Calculated properties

Q: What does rev-vdW-DF2 give for the dissociation of SiH3CH3* into SiH2CH3* and H* on the Si-terminated C54 TiSi2(111) surface precovered with 5.9 I atoms/nm² (1.36 nm² cell) (remark: not checked against measurements; the surface itself rearranges; the layer has a lower arrangement that the search missed)?
A: The reaction energy E_rxn, non-interacting separate adsorbates is -0.24 eV.